Simulation summary

Formula  Symmetry  System  Theory  Remark  Result
MgCdHg3Te5 (010) surface  Imm2  film 6.9 angstroms in thickness  DFT-r2SCAN  -  IP 5.15 eV
SrPt2B  P3_212  N on the B site, 1 of 9 replaced  DFT-HSE06  -  density of electronic states g(E) within roughly 0.4 eV on either side of the Fermi level 0.264 states/eV per atom
Ga2Al3BN6  R3  neutral Al on the B site, 48-atom cell, μ_i = μ_i(pure element)  DFT-PBEsol  -  formation enthalpy -1.32 eV
Ba3Ni2O6 (101) surface  I4/mmm  film 3.8 angstroms in thickness  PBEsol+SOC  -  density of electronic states g(E) within roughly 0.2 eV on either side of the Fermi level 0.504 states/eV per atom; maximum site-projected spin moment 0.769 μ_B; largest magnitude of the atomic orbital moment μ_L 0.111 μ_B
ScZr8  -  (10-10)-oriented film, thickness ≈ 7 Å, indexed as {11-20} in the underlying hexagonal cell, Hf substituted for the outermost Zr  mBEEF  -  work function φ 4.14 eV
Na2Li2CaBi2  R-3m  -  PET-OMAD-S (machine-learned potential)  -  G_VRH 18.51 GPa; E_Hill 44.09 GPa; elastic tensor component C11 54.45 GPa; elastic tensor component C12 10.48 GPa; elastic tensor component C13 11.50 GPa; elastic tensor component C33 40.04 GPa
BaNi2Ge  P63/mmc  (10-10) surface, 7.1 Å film  DFT-PBEsol  -  work function φ 3.00 eV
SrScPt2Zn  I-4m2  -  PET-MAD-S 1.6 (machine-learned potential)  without LO-TO splitting  highest Γ-point phonon frequency 254 1/cm
Au3AgSn3  R-3  -  PET-MAD-S 1.6 (machine-learned potential)  -  average volume per atom 23.7 Å^3/atom
Ga4PAsSb2  Pmm2  neutral Ga-on-P antisite, 32-atom cell  vdW-DF2  doubtful  net magnetic moment of the simulation cell (spin only) 0.287 μ_B; maximum site-projected spin moment 0.034 μ_B
SrMg2PtIn  I4mm  Hg on the In site, 1 of 5 replaced  TM  -  density of electronic states g(E) within roughly 0.4 eV on either side of the Fermi level 0.521 states/eV per atom
LaAgSeTe  P2_1/c  -  optB88-vdW  -  calculated largest gap near E_F 0.643 eV; calculated energy gap between occupied and unoccupied states 0.643 eV
MgAg2GeS4  I-4  P substituting for S, 1 in 16  DFT-r2SCAN  -  net magnetic moment of the simulation cell (spin only) 1 μ_B; maximum site-projected spin moment 0.294 μ_B
HfPd2Au  P4/mmm  -  DFT-PBEsol  -  density of electronic states g(E) within roughly 0.2 eV on either side of the Fermi level 0.325 states/eV per atom; ⟨v_F⟩ 6.054 10⁵ m/s; G_VRH 60.30 GPa; E_Hill 163.0 GPa; elastic tensor component C11 220.5 GPa; elastic tensor component C12 188.0 GPa
rutile-type MoO2 (110) surface  -  film 3.5 angstroms in thickness  PBEsol+DMFT  -  max. long-lived d moment (PM state) 1.747 μ_B; largest equal-time local magnetic moment of any d shell 2.344 μ_B
RuNi2Al3  P4/mmm  -  DFT-PBEsol  -  average volume per atom 12.3 Å^3/atom
Cs2Ag2TiS4  P42/mcm  Zr substituting for Ti, 1 in 4  DFT-PBEsol  -  substitution energy -0.28 eV
YLu2TaO7  Cmcm  Hf on the Lu site, 1 of 8 replaced  DFT-r2SCAN  -  net magnetic moment of the simulation cell (spin only) 1 μ_B; maximum site-projected spin moment 0.154 μ_B
CoNiZn2  Fm-3m  (110) surface, 4.0 Å film  DFT-PBEsol  -  avg. NN distance r_NN 2.440 angstrom; z_max − z_min of the slab's atomic positions 2.605 angstrom; shortest interatomic distance 2.439 angstrom
K5LiSb2 (10-10) surface  R-3m  film 5.1 angstroms in thickness  DFT-r2SCAN  -  γ_surf 0.26 J m⁻²
6H-SiC  P6_3mc  Mg on the Si site (site 3 of 3), 1 of 24 replaced  PET-OMat-S (machine-learned potential)  -  substitution energy 3.91 eV
TiTaNb2N4  P4mm  -  MVS  -  density of electronic states g(E) within roughly 0.2 eV on either side of the Fermi level 0.422 states/eV per atom
Ca2ZnSn  P4/mmm  neutral Sn on the Zn site, 32 atoms/cell  DFT-r2SCAN  -  density of electronic states g(E) within roughly 0.4 eV on either side of the Fermi level 0.401 states/eV per atom
CsMgBr3  P63/mmc  neutral Mg vacancy, 30-atom cell  r²SCAN+D3(BJ)  -  net magnetic moment of the simulation cell (spin only) 2 μ_B; maximum site-projected spin moment 0.181 μ_B
Hf2TiSiO8  I-4m2  In substituting for Si, 1 in 4  DFT-HSE06  doubtful: it includes the strain energy of another functional's geometry  substitution energy 8.83 eV
rutile GeO2  -  Au on the Ge site, 1 of 8 replaced  DFT-r2SCAN  doubtful  net magnetic moment of the simulation cell (spin only) 0.500 μ_B; maximum site-projected spin moment 0.219 μ_B
BeGaAlTe4  I-4  neutral Te vacancy, 35-atom cell, from the pure elements  r²SCAN+D4  doubtful: it includes the strain energy of another functional's geometry  formation enthalpy 2.71 eV
MnCo4  P-1  -  DFT-PBEsol  -  net spin moment 1.84 μB/atom
Al4TeSeS2  Cm  -  HSE06+D3(BJ)  -  median optical transition energy 6.034 eV
UBi2O6 (11-20) surface  P-3m1  film 5.8 angstroms in thickness  DFT-PBEsol  -  γ_surf 0.49 J m⁻²
La5PSb4 (110) surface  I4/mmm  film 12.7 angstroms in thickness  DFT-r2SCAN  -  calculated E_g 0.00 eV
SnPt3S8  P2/m  free-standing 2D crystal, 1 monolayer  HSE06+D3  -  avg. NN distance r_NN 2.385 angstrom; height difference Δz between the highest and lowest atoms 2.807 angstrom; lattice parameter a 3.547 angstrom; lattice parameter b 12.23 angstrom